a mean-field microkinetic model on rev-vdW-DF2 (worse than guessing on published processes) predicts that three-step thermal ALD of Ru on Ru(0001) with the pulse sequence Ru(acac)2(CO)2–O2–H2 (doses: 10 Pa for 2 s then 100 Pa for 10 s then 100 Pa for 10 s, with 5 s purges, acac: acetylacetonate) (remark: this model missed its lab check; the model has no sink for the precursor's carbon, so any that stays limits growth; self-limited growth) has a net number of Ru atoms deposited per unit area per cycle at 100 °C of 1.1 atoms/nm².